At the r2SCAN level, tetragonal Ir3ZnGa2 (space group P4/mmm) shows a mean Bader charge (Ir) of -0.82 e, a mean Bader charge (Zn) of 0.64 e and a mean Bader charge (Ga) of 0.92 e.
According to r2SCAN, orthorhombic CaYRu2In4 (space group Amm2) has a mean Bader charge (Ca) of 1.34 e, a mean Bader charge (Y) of 1.63 e, a mean Bader charge (Ru) of -1.22 e and a mean Bader charge (In) of -0.13 e.